First-principles data

[r2SCAN+rVV10] Au adatom on Re(0001): closest Re separation at the energetically most favourable adsorption site = 2.70 Å, Δz from the clean surface's topmost atom, at the most stable binding site = 2.18 Å, Bader charge in the ground-state adsorption site = -0.35 e, magnitude of the adatom's Hirshfeld magnetic moment (spin only) at the lowest-energy site = 0.00 μ_B, ΔE_hcp-fcc = -0.177 eV